Simulation summary

r2SCAN+rVV10 predicts that diselenium pentoxide (P21/c, no. 14) has a crystallographic density Dx of 3.72 g/cc, a decomposition energy (negative if stable) of 80 meV atom⁻¹ and an atomisation energy per atom of 3.38 eV/atom.

r2SCAN+rVV10 gives BiZnO2F (P4mm, no. 99) a crystallographic density Dx of 7.64 g/cc, a decomposition energy (negative if stable) of 36 meV atom⁻¹ and an atomisation energy per atom of 4.00 eV/atom.

r2SCAN gives HfZr2PS4 (R-3m, no. 166) a crystallographic density Dx of 4.82 g/cc, a decomposition energy (negative if stable) of 20 meV atom⁻¹, an atomisation energy per atom of 5.84 eV/atom and a DOS(EF) of 0.21 per eV per atom.

r2SCAN gives Ba3Lu2WO9 (P-3m1) a crystallographic density Dx of 8.05 g/cc, a decomposition energy (negative if stable) of -27 meV atom⁻¹ and an atomisation energy per atom of 6.51 eV/atom.